{"compound": "Al(ads) on Ru(0001) predosed with Al to 13.2 atoms per nm²", "system": "slab area 1.59 × 10⁻¹⁴ cm² per cell", "method": "RPBE//rev-vdW-DF2", "remark": "the same calculation in rev-vdW-DF2 missed its lab check on clean surfaces; the surface itself rearranges; the search may have missed a lower arrangement of the layer; the clean surface's cell may differ in width", "change in adsorption energy from the clean surface (positive if weaker) [eV]": -0.11}
{"compound": "C2H5(ads) on Ir(111) precovered with cyclopentadienyl (Cp) groups at 1.9 per nm²", "system": "slab area 1.61 × 10⁻¹⁴ cm² per cell", "method": "optB88-vdW//rev-vdW-DF2", "remark": "the same calculation in rev-vdW-DF2 missed its lab check on clean surfaces; the layer has a lower arrangement that the search missed; the clean surface's cell may differ in width", "change in adsorption energy from the clean surface (positive if weaker) [eV]": -0.05}
{"compound": "CH3(ads) on Rh(111) precovered with cyclopentadienyl (Cp) groups at 1.9 per nm²", "system": "slab area 1.57 × 10⁻¹⁴ cm² per cell", "method": "rev-vdW-DF2", "remark": "this method missed its lab check on clean surfaces; the clean surface's cell may differ in width", "change in adsorption energy from the clean surface (positive if weaker) [eV]": 0.13}
{"compound": "CH3 on (CH3)3CN/Mo(321) at a precoverage of 3.0 (CH3)3CN/nm²", "system": "slab area 1.67 × 10⁻¹⁴ cm² per cell", "method": "r²SCAN+rVV10//rev-vdW-DF2", "remark": "the same calculation in rev-vdW-DF2 missed its lab check on clean surfaces; the layer has a lower arrangement that the search missed; the search may have missed a lower arrangement of the layer; the clean surface was searched harder than the layer; the clean surface's cell may differ in width", "change in adsorption energy from the clean surface (positive if weaker) [eV]": 0.12}